Simulation summary

r2SCAN+rVV10 gives the reaction C4H9S* → C4H8 + S* + H* at a full inhibitor layer of butanethiol (bound by BuSH + NH2* → C4H9S* + NH3; 3.8 per nm²) on aminated monoclinic HfO2(001), with 3.8 bridging NH2 and 3.8 bridging OH per nm² (1.06 nm² cell) (remark: other bonds change too; the slab has a lower form) a H–O bond length of the newly formed bond in the product of 0.99 Å.